Relaxed structures from a DFT study of these cases:
- the reaction Ga(Me2amd)2* + F* + H(Me2amd)(g) → Ga(Me2amd)3* + HF(g) (Me2amd = N,N'-dimethylacetamidinate) at a top Ga atom (originally bonded to 6 F) on GaF3(01-12) at its sixfold site
- the reaction Ga(Me2amd)3* → Ga vacancy + Ga(Me2amd)3(g) (Me2amd = N,N'-dimethylacetamidinate) at a top Ga atom (originally bonded to 6 F) on GaF3(01-12) at its sixfold site
- the reaction Ga* + 3 F* → Ga vacancy + GaF3(g) at a top Ga atom (originally bonded to 6 F) on GaF3(01-12) at its sixfold site
- the reaction Ga* + 3 F* + 3 H(Me2amd)(g) → Ga vacancy + Ga(Me2amd)3(g) + 3 HF(g) (Me2amd = N,N'-dimethylacetamidinate) at a top Ga atom (originally bonded to 6 F) on GaF3(01-12) at its sixfold site
- the vacancy left by removing a top Ga atom (originally bonded to 6 F) and 3 F on GaF3(01-12) at its sixfold site
- the etch reaction GaF3(s) + 3 H(Me2amd)(g) → Ga(Me2amd)3(g) + 3 HF(g) (Me2amd = N,N'-dimethylacetamidinate) of bulk GaF3 (R-3c)
- a top Ga atom (originally bonded to 6 F) carrying 2 Me2amd (the surface has 2 F fewer; Me2amd = N,N'-dimethylacetamidinate) on GaF3(01-12) at its sixfold site
- a top Ga atom (originally bonded to 6 F) carrying 3 Me2amd (the surface has 3 F fewer; Me2amd = N,N'-dimethylacetamidinate) on GaF3(01-12) at its sixfold site

They can include metastable forms and reference structures, such as a clean host or a free molecule. Learned potentials proposed many of the starting structures, and made any amorphous part.

A slab (C12F141Ga48H27N6), relaxed in r2SCAN+rVV10 with the first 56 atoms held:
234
Lattice="14.2072 0 0 0.9766 14.1736 0 0 0 30" pbc="T T F"
F 6.819 0.623 6
F 13.922 0.623 6
F 3.511 4.167 6.001
F 10.614 4.166 6
F 7.306 7.71 6
F 14.411 7.71 6
F 3.999 11.253 6
F 11.103 11.253 6
F 2.131 0.551 7.268
F 9.235 0.551 7.268
F 4.355 1.89 7.332
F 11.459 1.89 7.331
F 5.927 4.095 7.269
F 13.031 4.095 7.268
F 1.047 5.433 7.332
F 8.151 5.433 7.331
F 2.62 7.638 7.269
F 9.723 7.638 7.268
F 4.843 8.977 7.332
F 11.947 8.977 7.331
F 6.415 11.182 7.269
F 13.519 11.181 7.269
F 1.536 12.52 7.332
F 8.639 12.52 7.331
Ga 0.254 0.226 7.605
Ga 7.357 0.226 7.605
Ga 4.05 3.77 7.606
Ga 11.153 3.77 7.605
Ga 0.742 7.313 7.606
Ga 7.846 7.313 7.605
Ga 4.538 10.857 7.606
Ga 11.642 10.857 7.605
Ga 3.792 0.278 8.02
Ga 10.896 0.278 8.02
Ga 0.484 3.821 8.02
Ga 7.588 3.821 8.02
Ga 4.28 7.365 8.02
Ga 11.384 7.365 8.02
Ga 0.973 10.908 8.02
Ga 8.076 10.908 8.02
F 7.137 2.047 8.249
F 14.241 2.047 8.249
F 2.252 3.317 8.225
F 9.355 3.317 8.225
F 3.829 5.591 8.25
F 10.933 5.591 8.249
F 6.048 6.86 8.226
F 13.151 6.86 8.225
F 7.626 9.134 8.249
F 14.729 9.134 8.25
F 2.74 10.403 8.226
F 9.844 10.403 8.225
F 4.318 12.678 8.249
F 11.421 12.678 8.249
F 6.536 13.947 8.225
F 13.639 13.947 8.225
F 4.566 3.393 9.436
F 8.865 14.062 9.447
F 11.681 3.451 9.462
F 1.242 7.019 9.48
F 8.361 7.029 9.516
F 12.179 10.537 9.459
F 5.025 10.576 9.525
F 1.746 14.081 9.467
F 3.388 0.837 9.715
F 10.51 0.893 9.704
F 7.206 4.439 9.694
F 14.29 4.434 9.696
F 3.947 7.972 9.715
F 11.043 7.973 9.721
F 7.682 11.499 9.704
F 14.836 11.525 9.712
F 4.819 5.727 10.711
F 5.746 0.873 10.814
F 12.854 0.909 10.848
F 8.121 2.239 10.814
F 0.994 2.257 10.846
F 2.447 4.43 10.822
F 9.57 4.433 10.826
F 10.057 11.53 10.795
F 11.922 5.81 10.889
F 6.31 7.986 10.895
F 1.502 9.351 10.904
F 12.392 12.897 10.866
F 13.383 8.011 10.957
F 8.624 9.308 10.99
F 2.979 11.528 10.985
F 5.269 12.846 11.041
Ga 0.453 0.49 11.21
Ga 7.555 0.478 11.177
Ga 4.265 4.011 11.17
Ga 11.367 4.032 11.203
Ga 11.85 11.116 11.198
Ga 8.064 7.537 11.338
Ga 0.986 7.566 11.265
Ga 4.764 11.041 11.347
Ga 0.711 4.036 11.449
Ga 7.82 4.001 11.438
Ga 8.317 11.118 11.444
Ga 4.005 0.485 11.476
Ga 11.115 0.495 11.472
Ga 4.56 7.477 11.463
Ga 11.625 7.583 11.5
Ga 1.2 11.128 11.485
F 9.304 0.081 11.823
F 3.711 2.318 11.8
F 10.831 2.324 11.838
F 6.014 3.561 11.78
F 13.105 3.615 11.826
F 14.599 5.852 11.813
F 2.715 7.102 11.791
F 13.593 10.712 11.822
F 8.008 12.954 11.801
F 15.095 12.966 11.83
F 2.19 0.093 11.864
F 7.549 5.799 11.855
F 9.836 7.139 11.877
F 4.249 9.317 11.894
F 11.325 9.415 11.853
F 6.541 10.65 11.855
F 7.174 1.154 12.93
F 3.86 4.641 12.932
F 14.258 1.163 12.972
F 10.979 4.685 12.977
F 11.47 11.776 12.961
F 5.065 6.916 13.065
F 0.758 8.206 13.081
F 11.647 0.162 13.239
F 4.572 0.288 13.235
F 1.235 3.639 13.199
F 8.443 3.613 13.168
F 7.714 7.991 13.223
F 1.716 10.856 13.242
F 8.937 10.885 13.163
F 4.499 11.5 13.225
F 12.152 7.271 13.282
F 6.361 4.606 14.204
F 1.432 5.993 14.24
F 9.567 1.09 14.438
F 2.446 1.238 14.432
F 13.807 11.771 14.386
F 6.757 11.871 14.38
F 9.174 13.15 14.384
F 11.934 2.481 14.474
F 4.872 2.622 14.535
F 13.352 4.6 14.456
F 8.595 5.966 14.544
F 1.981 13.198 14.517
Ga 7.753 0.735 14.604
Ga 4.557 4.474 14.602
F 10.075 8.16 14.59
F 12.429 9.577 14.575
Ga 0.651 0.821 14.656
Ga 11.552 4.277 14.655
H 5.337 7.91 14.672
H 4.116 9.126 14.744
Ga 12.027 11.384 14.651
Ga 1.146 7.767 14.837
H 5.885 9.541 14.772
Ga 4.253 0.887 15.046
Ga 8.07 4.193 14.968
Ga 0.996 4.315 14.999
Ga 8.297 7.772 15.013
Ga 8.528 11.432 14.969
Ga 4.992 11.512 15.037
Ga 11.354 0.723 15.086
Ga 11.863 7.793 15.131
C 5.099 8.862 15.138
F 7.949 9.661 15.096
Ga 1.369 11.401 15.074
F 6.106 0.313 15.339
F 2.883 4.055 15.303
F 0.888 9.563 15.335
F 10.386 10.929 15.342
F 4.606 13.291 15.324
F 13.218 0.37 15.394
F 7.594 2.376 15.385
F 9.913 3.817 15.384
F 3.174 11.003 15.392
F 11.874 13.051 15.447
F 0.529 2.483 15.465
F 11.387 5.927 15.466
F 13.685 7.321 15.45
F 4.81 5.93 15.668
F 2.611 7.659 15.802
F 7.56 4.575 16.611
F 0.672 4.895 16.631
N 5.109 8.737 16.579
F 8.344 11.991 16.629
F 3.975 1.346 16.72
F 10.987 1.279 16.703
F 0.949 11.916 16.699
F 11.594 8.248 16.811
N 5.493 11.026 16.808
N 7.963 7.767 16.865
H 9.623 9.158 16.994
H 6.118 13.001 17.133
C 5.34 9.809 17.323
Ga 4.682 7.001 17.387
C 8.687 8.919 17.493
H 8.046 9.798 17.492
H 4.255 3.571 17.6
C 5.747 12.161 17.706
C 7.684 6.83 17.837
H 2.522 3.65 17.877
H 2.642 9.484 18.027
N 3.555 5.476 18.071
H 9.791 6.624 18.146
C 3.486 4.04 18.211
N 6.469 6.481 18.164
H 4.829 12.467 18.217
H 6.517 11.919 18.434
H 8.826 5.187 18.536
H 8.935 8.681 18.527
C 8.864 6.275 18.596
N 3.198 7.562 18.604
H 1.299 8.495 18.56
H 0.764 5.607 18.723
C 2.753 6.311 18.71
H 6.542 4.486 18.841
C 2.349 8.725 18.756
C 5.481 9.658 18.808
H 5.261 8.653 19.147
H 6.5 9.908 19.106
H 3.655 3.715 19.245
C 6.33 5.484 19.231
H 4.813 10.348 19.324
C 1.53 5.898 19.445
H 5.309 5.503 19.599
H 8.856 6.546 19.654
H 2.426 9.168 19.755
H 1.742 5.019 20.057
H 7.004 5.691 20.06
H 1.153 6.696 20.079

A slab (C12F141Ga48H27N6), relaxed in r2SCAN+rVV10 with the first 56 atoms held:
234
Lattice="14.2072 0 0 0.9766 14.1736 0 0 0 30" pbc="T T F"
F 6.819 0.623 6
F 13.922 0.623 6
F 3.511 4.167 6.001
F 10.614 4.166 6
F 7.306 7.71 6
F 14.411 7.71 6
F 3.999 11.253 6
F 11.103 11.253 6
F 2.131 0.551 7.268
F 9.235 0.551 7.268
F 4.355 1.89 7.332
F 11.459 1.89 7.331
F 5.927 4.095 7.269
F 13.031 4.095 7.268
F 1.047 5.433 7.332
F 8.151 5.433 7.331
F 2.62 7.638 7.269
F 9.723 7.638 7.268
F 4.843 8.977 7.332
F 11.947 8.977 7.331
F 6.415 11.182 7.269
F 13.519 11.181 7.269
F 1.536 12.52 7.332
F 8.639 12.52 7.331
Ga 0.254 0.226 7.605
Ga 7.357 0.226 7.605
Ga 4.05 3.77 7.606
Ga 11.153 3.77 7.605
Ga 0.742 7.313 7.606
Ga 7.846 7.313 7.605
Ga 4.538 10.857 7.606
Ga 11.642 10.857 7.605
Ga 3.792 0.278 8.02
Ga 10.896 0.278 8.02
Ga 0.484 3.821 8.02
Ga 7.588 3.821 8.02
Ga 4.28 7.365 8.02
Ga 11.384 7.365 8.02
Ga 0.973 10.908 8.02
Ga 8.076 10.908 8.02
F 7.137 2.047 8.249
F 14.241 2.047 8.249
F 2.252 3.317 8.225
F 9.355 3.317 8.225
F 3.829 5.591 8.25
F 10.933 5.591 8.249
F 6.048 6.86 8.226
F 13.151 6.86 8.225
F 7.626 9.134 8.249
F 14.729 9.134 8.25
F 2.74 10.403 8.226
F 9.844 10.403 8.225
F 4.318 12.678 8.249
F 11.421 12.678 8.249
F 6.536 13.947 8.225
F 13.639 13.947 8.225
F 4.577 3.389 9.437
F 11.678 3.446 9.457
F 1.254 7.012 9.474
F 8.361 7.032 9.519
F 12.174 10.538 9.459
F 5.025 10.573 9.524
F 1.749 14.077 9.462
F 8.859 14.07 9.455
F 3.39 0.844 9.711
F 10.505 0.895 9.701
F 7.21 4.418 9.709
F 14.294 4.442 9.693
F 3.949 7.983 9.712
F 11.036 7.979 9.715
F 7.689 11.49 9.713
F 14.832 11.525 9.71
F 4.814 5.728 10.682
F 5.75 0.879 10.828
F 12.854 0.907 10.835
F 0.998 2.254 10.833
F 2.454 4.431 10.808
F 10.049 11.527 10.81
F 8.111 2.245 10.854
F 9.562 4.425 10.851
F 11.922 5.81 10.863
F 6.323 8.008 10.878
F 13.388 7.998 10.943
F 1.503 9.349 10.89
F 12.389 12.895 10.86
F 8.627 9.312 11.011
F 2.976 11.523 10.977
F 5.27 12.846 11.012
Ga 0.451 0.488 11.203
Ga 7.556 0.476 11.194
Ga 4.268 4.015 11.166
Ga 11.371 4.031 11.194
Ga 0.998 7.562 11.25
Ga 11.847 11.115 11.2
Ga 8.065 7.544 11.349
Ga 4.761 11.047 11.343
Ga 0.719 4.032 11.441
Ga 4.576 7.479 11.447
Ga 4.003 0.481 11.47
Ga 11.117 0.494 11.466
Ga 7.817 4.01 11.472
Ga 11.626 7.58 11.485
Ga 1.197 11.125 11.482
Ga 8.314 11.119 11.466
F 9.307 0.075 11.821
F 3.717 2.317 11.792
F 10.835 2.323 11.838
F 6.006 3.609 11.842
F 13.114 3.609 11.806
F 0.415 5.85 11.82
F 2.734 7.114 11.793
F 11.324 9.411 11.841
F 13.59 10.708 11.816
F 8.011 12.951 11.82
F 15.093 12.964 11.823
F 2.189 0.089 11.852
F 7.546 5.814 11.863
F 9.836 7.139 11.877
F 4.263 9.318 11.903
F 6.534 10.658 11.865
F 3.87 4.655 12.925
F 7.178 1.139 12.958
F 14.258 1.163 12.959
F 11.003 4.693 12.952
F 5.159 6.877 13.004
F 11.448 11.774 12.956
F 0.757 8.201 13.052
F 4.558 0.236 13.224
F 11.66 0.152 13.223
F 1.272 3.639 13.179
F 8.331 3.65 13.242
F 1.716 10.848 13.235
F 8.898 10.865 13.205
F 4.487 11.547 13.214
F 12.133 7.26 13.265
F 7.732 8.007 13.257
F 13.415 4.638 14.336
F 1.549 5.996 14.279
F 9.576 1.087 14.401
F 2.438 1.215 14.421
F 12.049 2.46 14.436
F 4.874 2.584 14.373
H 5.258 8.014 14.447
F 13.788 11.774 14.358
F 6.761 11.876 14.395
F 12.393 9.569 14.501
F 9.167 13.143 14.466
F 1.97 13.19 14.498
Ga 7.767 0.743 14.634
Ga 0.64 0.814 14.647
Ga 11.646 4.263 14.604
Ga 4.506 4.406 14.604
F 8.542 5.954 14.575
H 5.891 9.606 14.6
Ga 12.012 11.378 14.646
F 6.345 4.588 14.714
F 10.06 8.099 14.691
H 4.102 9.271 14.671
Ga 1.162 7.784 14.799
Ga 4.257 0.892 15.016
Ga 1.012 4.311 14.982
C 5.096 8.947 14.984
Ga 8.507 11.412 15.016
Ga 4.972 11.528 15.026
Ga 11.368 0.729 15.06
Ga 8.177 4.169 15.115
Ga 8.257 7.749 15.063
Ga 11.895 7.776 15.116
Ga 1.338 11.404 15.067
F 10.029 3.707 15.242
F 7.929 9.627 15.211
F 6.102 0.324 15.336
F 2.856 3.897 15.307
F 0.815 9.576 15.297
F 13.221 0.341 15.395
F 0.507 2.482 15.438
F 4.41 6.008 15.45
F 13.719 7.266 15.366
F 10.379 10.914 15.354
F 3.147 11.042 15.404
F 11.867 13.053 15.428
F 4.615 13.31 15.368
F 7.63 2.359 15.48
F 11.437 5.898 15.451
F 2.643 7.844 15.734
N 5.202 8.726 16.409
F 0.585 4.906 16.583
F 10.989 1.297 16.668
F 4.02 1.484 16.656
F 0.904 11.916 16.689
F 8.338 11.9 16.697
F 8.238 4.519 16.836
F 11.805 8.3 16.789
H 9.522 9.149 16.779
N 5.508 11.008 16.773
N 8.045 7.639 16.979
Ga 4.534 7.018 17.162
C 5.445 9.756 17.209
H 6.052 12.99 17.192
H 3.448 3.598 17.63
N 6.28 6.212 17.648
C 9.08 8.535 17.551
C 5.736 12.102 17.725
H 5.463 4.295 17.789
H 2.929 9.79 17.827
C 7.451 6.809 17.853
N 3.26 5.65 18.03
H 9.893 7.975 18.003
H 1.428 8.971 18.179
H 1.897 4.069 18.286
C 2.969 4.263 18.343
H 8.641 9.216 18.282
H 4.818 12.332 18.273
C 6.05 4.969 18.41
N 3.19 7.808 18.415
H 6.535 11.858 18.42
C 2.47 9.063 18.498
H 6.983 4.462 18.623
C 2.603 6.631 18.619
H 0.565 6.073 18.728
C 5.71 9.506 18.662
H 5.626 8.458 18.925
H 6.718 9.849 18.901
H 9.114 6.105 19.019
C 8.155 6.604 19.171
H 3.327 3.986 19.343
H 5.487 5.142 19.33
H 5.021 10.075 19.286
C 1.348 6.437 19.398
H 2.484 9.482 19.51
H 8.359 7.566 19.638
H 7.554 6.02 19.857
H 1.022 7.36 19.872
H 1.497 5.674 20.163

A slab (C12F141Ga48H27N6), relaxed in r2SCAN+rVV10 with the first 56 atoms held:
234
Lattice="14.2072 0 0 0.9766 14.1736 0 0 0 30" pbc="T T F"
F 6.819 0.623 6
F 13.922 0.623 6
F 3.511 4.167 6.001
F 10.614 4.166 6
F 7.306 7.71 6
F 14.411 7.71 6
F 3.999 11.253 6
F 11.103 11.253 6
F 2.131 0.551 7.268
F 9.235 0.551 7.268
F 4.355 1.89 7.332
F 11.459 1.89 7.331
F 5.927 4.095 7.269
F 13.031 4.095 7.268
F 1.047 5.433 7.332
F 8.151 5.433 7.331
F 2.62 7.638 7.269
F 9.723 7.638 7.268
F 4.843 8.977 7.332
F 11.947 8.977 7.331
F 6.415 11.182 7.269
F 13.519 11.181 7.269
F 1.536 12.52 7.332
F 8.639 12.52 7.331
Ga 0.254 0.226 7.605
Ga 7.357 0.226 7.605
Ga 4.05 3.77 7.606
Ga 11.153 3.77 7.605
Ga 0.742 7.313 7.606
Ga 7.846 7.313 7.605
Ga 4.538 10.857 7.606
Ga 11.642 10.857 7.605
Ga 3.792 0.278 8.02
Ga 10.896 0.278 8.02
Ga 0.484 3.821 8.02
Ga 7.588 3.821 8.02
Ga 4.28 7.365 8.02
Ga 11.384 7.365 8.02
Ga 0.973 10.908 8.02
Ga 8.076 10.908 8.02
F 7.137 2.047 8.249
F 14.241 2.047 8.249
F 2.252 3.317 8.225
F 9.355 3.317 8.225
F 3.829 5.591 8.25
F 10.933 5.591 8.249
F 6.048 6.86 8.226
F 13.151 6.86 8.225
F 7.626 9.134 8.249
F 14.729 9.134 8.25
F 2.74 10.403 8.226
F 9.844 10.403 8.225
F 4.318 12.678 8.249
F 11.421 12.678 8.249
F 6.536 13.947 8.225
F 13.639 13.947 8.225
F 4.577 3.389 9.437
F 11.678 3.446 9.457
F 1.254 7.012 9.473
F 8.361 7.032 9.52
F 12.174 10.538 9.459
F 5.025 10.573 9.524
F 1.748 14.077 9.462
F 8.859 14.07 9.456
F 3.39 0.844 9.711
F 10.505 0.895 9.701
F 7.209 4.419 9.708
F 14.293 4.443 9.693
F 3.948 7.983 9.712
F 11.036 7.979 9.715
F 7.689 11.49 9.713
F 14.831 11.525 9.71
F 4.814 5.729 10.682
F 5.75 0.88 10.828
F 12.854 0.907 10.835
F 0.998 2.254 10.833
F 2.453 4.431 10.808
F 10.049 11.527 10.811
F 8.11 2.246 10.853
F 9.562 4.426 10.851
F 11.922 5.81 10.864
F 6.322 8.009 10.879
F 13.388 7.998 10.944
F 1.503 9.349 10.89
F 12.388 12.895 10.86
F 8.627 9.312 11.011
F 2.975 11.524 10.977
F 5.27 12.847 11.012
Ga 0.451 0.488 11.203
Ga 7.556 0.477 11.193
Ga 4.268 4.016 11.165
Ga 11.37 4.032 11.194
Ga 0.997 7.562 11.249
Ga 11.847 11.116 11.2
Ga 8.064 7.544 11.349
Ga 4.76 11.048 11.343
Ga 0.719 4.032 11.441
Ga 4.575 7.479 11.446
Ga 4.003 0.482 11.469
Ga 11.116 0.494 11.466
Ga 7.817 4.011 11.471
Ga 11.625 7.58 11.485
Ga 1.197 11.125 11.482
Ga 8.314 11.119 11.466
F 9.306 0.076 11.822
F 3.717 2.317 11.792
F 10.834 2.323 11.838
F 6.006 3.61 11.841
F 13.113 3.609 11.806
F 0.415 5.85 11.82
F 2.733 7.114 11.793
F 11.324 9.411 11.841
F 13.59 10.709 11.817
F 8.01 12.951 11.82
F 15.093 12.964 11.824
F 2.188 0.089 11.853
F 7.546 5.815 11.864
F 9.835 7.139 11.878
F 4.263 9.319 11.903
F 6.534 10.658 11.865
F 3.869 4.655 12.925
F 7.178 1.14 12.957
F 14.258 1.163 12.96
F 11.002 4.693 12.953
F 5.157 6.877 13.005
F 11.449 11.775 12.957
F 0.756 8.202 13.051
F 4.558 0.238 13.223
F 11.659 0.153 13.224
F 1.272 3.639 13.178
F 8.332 3.65 13.241
F 1.715 10.848 13.235
F 8.898 10.863 13.204
F 4.488 11.548 13.213
F 12.131 7.26 13.266
F 7.732 8.008 13.259
F 13.414 4.638 14.334
F 1.548 5.996 14.28
F 9.575 1.088 14.404
F 2.438 1.215 14.421
F 12.048 2.46 14.437
F 4.874 2.585 14.375
H 5.273 8.014 14.447
F 13.789 11.774 14.362
F 6.761 11.876 14.393
F 12.393 9.569 14.5
F 9.166 13.143 14.46
F 1.971 13.189 14.498
Ga 7.766 0.743 14.633
Ga 0.641 0.813 14.647
Ga 11.646 4.264 14.604
Ga 4.505 4.407 14.604
F 8.543 5.955 14.574
H 5.892 9.611 14.602
Ga 12.012 11.378 14.646
F 6.344 4.59 14.71
F 10.059 8.099 14.696
H 4.106 9.263 14.664
Ga 1.162 7.784 14.797
Ga 4.256 0.894 15.017
Ga 1.011 4.311 14.982
C 5.101 8.946 14.982
Ga 8.508 11.414 15.014
Ga 4.973 11.53 15.026
Ga 11.368 0.73 15.061
Ga 8.176 4.169 15.111
Ga 8.256 7.75 15.064
Ga 11.895 7.777 15.117
Ga 1.341 11.403 15.066
F 10.028 3.708 15.242
F 7.932 9.628 15.216
F 6.101 0.323 15.337
F 2.854 3.897 15.307
F 0.815 9.576 15.297
F 13.221 0.34 15.394
F 0.506 2.482 15.438
F 13.719 7.267 15.366
F 10.379 10.915 15.354
F 3.15 11.038 15.401
F 11.866 13.054 15.428
F 4.615 13.312 15.367
F 7.627 2.36 15.477
F 11.438 5.899 15.453
F 4.408 6.006 15.453
F 2.645 7.845 15.73
N 5.203 8.728 16.409
F 0.581 4.906 16.581
F 10.991 1.297 16.67
F 4.02 1.486 16.657
F 0.911 11.914 16.691
F 8.34 11.908 16.694
F 8.236 4.517 16.833
F 11.809 8.304 16.789
H 9.506 9.154 16.794
N 5.51 11.01 16.773
N 8.039 7.632 16.979
Ga 4.528 7.025 17.163
C 5.447 9.758 17.208
H 6.03 12.998 17.194
H 3.415 3.615 17.63
N 6.271 6.208 17.646
C 9.081 8.517 17.557
C 5.74 12.1 17.728
H 5.434 4.299 17.773
C 7.448 6.793 17.848
H 2.942 9.814 17.829
N 3.247 5.668 18.034
H 9.904 7.949 17.981
H 1.431 9 18.147
H 1.876 4.096 18.306
C 2.95 4.283 18.35
H 8.652 9.176 18.313
H 4.83 12.312 18.296
C 6.034 4.96 18.396
N 3.184 7.828 18.41
H 6.558 11.865 18.404
C 2.467 9.085 18.486
H 6.962 4.44 18.596
C 2.59 6.654 18.617
H 0.545 6.124 18.705
C 5.715 9.507 18.66
H 5.637 8.458 18.922
H 6.721 9.855 18.898
H 9.125 6.075 18.983
C 8.165 6.565 19.155
H 3.319 4.003 19.345
H 5.479 5.129 19.322
H 5.023 10.072 19.286
C 1.328 6.471 19.385
H 2.464 9.499 19.501
H 8.367 7.52 19.639
H 7.574 5.964 19.835
H 1.011 7.394 19.864
H 1.459 5.699 20.144
